Calculated properties

6H-cadmium iodide (space group P3m1) by DFT (LDA) → calculated band gap 2.1 eV; vs measured: CdI2 (phase not stated): band gap 3.1 eV (bulk)
tetragonal SrPdTe (space group I4$_{1}$md) by PET-OMAD-S (machine-learned potential) → elastic constant C44 17.82 GPa, Poisson's ratio (Hill average) 0.333, longitudinal speed of sound in a polycrystal 3.660 km/s, transverse speed of sound in a polycrystal 1.833 km/s, elastic Debye temperature 205.4 K
tetragonal BeMg$_{3}$Te$_{4}$ (space group I$\bar{4}$2m) by evGW0@r2SCAN → calculated band gap 3.8 eV
zincblende zinc sulfide, biaxially strained by -2% in the (110) plane by PET-MAD-S 1.6 (machine-learned potential) → energy relative to the unstrained cell 7.120 meV/atom, mean in-plane stress, positive in tension -2.947 GPa
tetragonal Au$_{2}$MgZn (space group P4/mmm) by DFT (PBEsol) → bulk modulus 112 GPa
YRhAu2 (space group P4/mmm) by DFT (r2SCAN) → lattice constant a 4.076 Å, lattice constant c 4.356 Å, density 13.44 g/cm³, mean distance to the nearest neighbour 2.882 Å
ZrTiO4 (space group Pc), on the lattice of HfZrO4 by DFT (r2SCAN) → mean distance to the nearest neighbour 1.949 Å, mean distance from the Ti site to its 7 nearest neighbours 2.154 Å
rhombohedral MgZn$_{2}$WO$_{6}$ (space group R3) by GW (G0W0@HSE06) → calculated band gap 4.8 eV
cubic Ca$_{6}$HfSe$_{2}$S$_{6}$ (space group Fm$\bar{3}$m) by DFT (LDA) → formation energy -2.1 eV per atom
trigonal HfNb$_{2}$Ti$_{3}$N$_{6}$ (space group P312) by DFT (PBEsol) → bulk modulus 288 GPa
trigonal Ti$_{5}$VC$_{6}$ (space group P$\bar{3}$m1) by DFT (PBEsol) → volume 10 Å³ per atom
CaGeO3 perovskite (space group Pnma) by TASK → calculated smallest direct gap 3.475 eV
monoclinic Cs$_{2}$CaCd$_{2}$Te$_{4}$ (space group C2/m) by PBEsol+D3 → hole mass (harmonic mean over directions) 0.497 m_e
monoclinic KNaGe$_{2}$H$_{6}$ (space group Pm) by DFT (PBEsol) → volume 15 Å³ per atom
tetragonal NiPdZn$_{2}$As$_{2}$ (space group P$\bar{4}$m2) by hybrid DFT (HSE06) → volume 16 Å³ per atom
orthorhombic Cd$_{4}$STe$_{3}$ (space group Amm2) by Stillinger-Weber (force field) → volume 32 Å³ per atom
orthorhombic Be$_{2}$SeS (space group Cmmm) by DFT (PBEsol) → longitudinal speed of sound in a polycrystal 6.383 km/s, transverse speed of sound in a polycrystal 3.513 km/s, elastic Debye temperature 460.6 K
tetragonal CaSiN$_{2}$ (calcium silicon nitride) (space group I$\bar{4}$2d) by r2SCAN+rVV10 → hole mass (harmonic mean over directions) 1.292 m_e
trigonal CaNi$_{2}$AgZn$_{2}$ (space group P$\bar{3}$m1) by DFT (LDA) → density of states within about 0.2 eV of the Fermi level 0.502 states/eV per atom
tetragonal CoCuGa$_{2}$ (space group I$\bar{4}$m2) by DFT (PBEsol) → density 8.873 g/cm³, mean distance to the nearest neighbour 2.487 Å, lattice constant a 3.517 Å, lattice constant c 7.925 Å, mean distance from the Ga site to its 12 nearest neighbours 2.595 Å
rhombohedral CsN$_{3}$ (cesium azide) (space group R$\bar{3}$m) by DFT (LDA) (remark: without LO-TO splitting) → highest zone-center phonon 2140 cm⁻¹; vs measured: CsN3 (I4/mcm): highest zone-centre phonon 2022 cm⁻¹ (azide antisymmetric stretch (nu3), infrared active)
orthorhombic Sc$_{2}$HfN (space group Immm), biaxially strained by +1.2% in the (001) plane by PET-OMat-S (machine-learned potential) → energy relative to the unstrained cell 4.206 meV/atom, mean in-plane stress, positive in tension 3.047 GPa
rhombohedral AlB$_{6}$N$_{4}$P$_{3}$ (space group R3m), under biaxial strain of +3% in the (0001) plane, other dimensions fixed by DFT (r2SCAN) → lowest optical phonon at the zone centre (negative if imaginary) 104.1 cm⁻¹
tetragonal CaSeO$_{4}$ (calcium selenate) (space group I4$_{1}$/amd) by DFT (r2SCAN) → formation energy -1.8 eV per atom; vs measured: CaSeO4 (phase not stated): formation enthalpy -265.25 kcal/mol (298 K)